Simulation summary

1. gaseous Mo(NtBu)(OH)2, name: (tert-butylimido)dihydroxomolybdenum: r²SCAN-D4//ωB97X-D3(BJ) (remark: a ground state's spin is unsure) electronic energy of the triplet relative to the singlet -0.03 eV